DFT results

When chalcopyrite CdSnP2 [I-42d] (temperature: 300, mass of: Cd, mass: 65.4) is calculated with Boltzmann equation in r2SCAN+rVV10, with Cd's mass set to 65.4, the coherence fraction κ_C/(κ_P + κ_C) at 300 K from r2SCAN BTE calculations with one element's mass modified is 0.72 %, the four-phonon scattering fraction for heat-carrying modes at 300 K from the Boltzmann transport equation with r2SCAN and an altered atomic mass for one element is 21.9 %, the mean free path above which phonons carry half of the heat at 300 K (Boltzmann transport equation, r²SCAN, altered mass for one element) is 337.9 nm, the κ_ph,a (300 K, r2SCAN BTE, modified mass for one atomic species) is 22.97 W/mK, the r2SCAN lattice thermal conductivity κ_lat in the b direction at 300 K from the Boltzmann transport equation with one element's mass altered is 22.97 W/mK and the κ_ph ∥ c (300 K, phonon BTE, DFT-r2SCAN, modified mass for one element) is 24.45 W/mK.

We ran Boltzmann equation in r2SCAN, with K's mass set to 5.4 on K2Zn3SiAs4 [C222] (temperature: 300, mass of: K, mass: 5.4) and found that its coherence fraction κ_C/(κ_P + κ_C) at 300 K from r2SCAN BTE calculations with one element's mass modified is 10.79 %, its four-phonon scattering fraction for heat-carrying modes at 300 K from the Boltzmann transport equation with r2SCAN and an altered atomic mass for one element is 8.5 %, its mean free path above which phonons carry half of the heat at 300 K (Boltzmann transport equation, r²SCAN, altered mass for one element) is 13.1 nm, its κ_ph,a (300 K, r2SCAN BTE, modified mass for one atomic species) is 2.58 W/mK, its r2SCAN lattice thermal conductivity κ_lat in the b direction at 300 K from the Boltzmann transport equation with one element's mass altered is 0.81 W/mK and its κ_ph ∥ c (300 K, phonon BTE, DFT-r2SCAN, modified mass for one element) is 2.61 W/mK.